{"formula": "diffusion of the interstitial C along the Σ9 (221)[1-10] symmetric tilt grain boundary in CsCl-type NiAl", "xc": "RPBE", "remark": "not checked against measurements", "segregation energy of the defect from the NiAl lattice interior (negative = trapped at the boundary) [eV]": -0.98}